compound, system, functional, remark, result
Pr-doped polar orthorhombic Hf0.5Zr0.5O2 (Pca2₁) with Pr on 6.25% of cation sites and charge-compensating vacancies on 1.56% of O sites, "stress-free, one quasi-random Hf15Zr15Pr2O63 cell, uniform polarization reversal with the polar and spacer layers swapping roles", r2SCAN, not checked against measurements; the saddle didn't fully converge; the band's highest image may be no saddle; another path to the same state is lower, switching barrier Eb 66.1 meV per formula unit
w-ZnO with Li at 8.33% of the metal sites and charge-balancing vacancies at 4.17% of the O sites, "stress-free, one quasi-random Zn44Li4O46 cell, uniform polarization reversal through the layered hexagonal structure", PBEsol, not checked against measurements, "switching barrier Eb 94.6 meV per formula unit; energy of the polarization-reversed state with respect to the starting state, for a fixed dopant arrangement 14.6 meV per formula unit; spontaneous polarisation along c, taken as half the switched charge 81.5 μC cm⁻²"
"polar orthorhombic (Pca2_1) HfO2, La on 3.12% of cation sites, Y on 3.12% of cation sites, compensating O vacancies on 1.56% of O sites", "stress-free, one quasi-random Hf30LaYO63 cell, uniform polarization reversal with the polar and spacer layers swapping roles", r2SCAN+rVV10, not checked against measurements; another path to the same state is lower, switching barrier Eb 93.8 meV per formula unit
wurtzite AlN with Be on 12.5% of the cation sites and Ti on 12.5% of the cation sites, "stress-free, one quasi-random Al36Be6Ti6N48 cell, uniform polarization reversal through the layered hexagonal structure", PBEsol, not checked against measurements, "switching barrier Eb 114.5 meV per formula unit; energy of the polarization-reversed state with respect to the starting state, for a fixed dopant arrangement -0.6 meV per formula unit; spontaneous polarisation along c, taken as half the switched charge 128.3 μC cm⁻²"